Simulation summary

Sr3Mn2FeO9 in #164, 600 K; r2SCAN+U (remark: metallic, and in good metals electrons carry most of the heat; the lattice part leaves out scattering by electrons, so may be too high); phonon thermal conductivity in the a direction inside one 100 nm grain 2.9 W m-1 K-1; intragranular κ_lat along the b axis (grain size 100 nm) 2.9 W m-1 K-1; lattice thermal conductivity along the c axis within a single 100 nm grain 2.6 W m-1 K-1
TlRe3Se4Cl2 in #2, 600 K; r2SCAN+rVV10; phonon thermal conductivity in the a direction inside one 100 nm grain 0.43 W m-1 K-1; intragranular κ_lat along the b axis (grain size 100 nm) 0.24 W m-1 K-1; lattice thermal conductivity along the c axis within a single 100 nm grain 0.26 W m-1 K-1
RbLuSe2 in #166, 300 K; r2SCAN+rVV10; phonon thermal conductivity in the a direction inside one 100 nm grain 3.1 W m-1 K-1; intragranular κ_lat along the b axis (grain size 100 nm) 3.1 W m-1 K-1; lattice thermal conductivity along the c axis within a single 100 nm grain 1.6 W m-1 K-1
MgCoCr4O8 in #119, 300 K; r2SCAN+U; phonon thermal conductivity in the a direction inside one 100 nm grain 17 W m-1 K-1; intragranular κ_lat along the b axis (grain size 100 nm) 17 W m-1 K-1; lattice thermal conductivity along the c axis within a single 100 nm grain 15 W m-1 K-1